DFT results

According to r²SCAN, an N dangling bond back-bonded to two Si with F added, near the interface of Si₃N₄ with the polar faces of GaN (a-Si₃N₄/GaN(000-1) N-face, interface 2, 2.5 Å into the a-Si₃N₄) (remark: one site in one model; the site was built around H, so may be tight; a lower structure may be missing; the passivant doesn't stay bonded at the defect; the defect moves or rebonds away from this site; not checked against measurements) has an E_pass (vs. F₂ molecules, EF at GaN midgap, exothermic if negative) of -4.87 eV and a reaction energy for defect + HF → passivated defect + 1/2 H₂ (negative if exothermic), Fermi level at midgap of GaN of -2.05 eV.